Calculated properties

We ran PBEsol+D3 on ordered Si0.375Ge0.625O2 (space group P1, No. 1) (under 3 GPa) and found that its CBM effective mass is 0.45 m0.
We ran revTPSS on MgSnO2 (space group Pmmn, No. 59) and found that its CBM effective mass is 0.49 m0.
When SrCaV2O7 (space group C2, No. 5) is calculated with PBEsol (remark: doubtful), the CBM effective mass is 2.21 m0.
We ran TASK on CsTaSb2O8 (space group C2/m) and found that its CBM effective mass is 0.88 m0.
When periodobenzene (space group P2_1/c, No. 14) is calculated with r2SCAN+D3(BJ), the CBM effective mass is 0.65 m0.
When 6H-carborundum (space group P6_3mc, No. 186) (shear strain of +1.8% between the [11-20] and [1-100] directions) is calculated with LDA, the CBM effective mass is 0.47 m0. Measurements on unstrained SiC (6H, P63mc) find an electron mass of 0.69 m_e.
We ran AK13 on KBaP (space group F-43m, No. 216) (biaxial ε_∥ = +1.2%, (110) plane) (remark: doubtful) and found that its CBM effective mass is 1.41 m0.
We ran PBEsol on NaNbWO6 (space group P-421m) (remark: doubtful) and found that its CBM effective mass is 0.85 m0.